Calculated properties

formula & space group & system & functional & average electron effective mass [m0] \\
\hline
rhombohedral YRbTe$_2$ & R-3m & - & PBEsol & 0.45 \\
B2NP & I-42d & +0.5% biaxial strain in the (110) plane & vdW-DF-C09 & 0.34 \\
wurtzite boron nitride & - & - & LDA & 0.41 \\
antifluorite lithia & - & - & PBEsol & 0.51 \\